Calculated properties

According to LDA, orthorhombic Pb₂TlNbO₆ in #38 has a ΔHf of -1.85 eV/atom.
According to GW (G₀W₀@PBE), tetragonal ordered KBr₀.₅I₀.₅ in #123 (+4.5% shear strain between [100] and [001]) has a computed band gap of 5.05 eV.
At the optB88-vdW level, orthorhombic ordered Ge₀.₅Si₀.₅O₂ in #65 shows a lowest zone-center optical phonon frequency (negative if imaginary) of 190.5 cm⁻¹.
According to AM05, hexagonal ordered Hf₀.₅Zr₀.₅N in #187 (+1% uniaxial strain along [1-100], other dimensions held) (remark: doubtful) has a ⟨vF⟩ of 4.629 10⁵ m/s.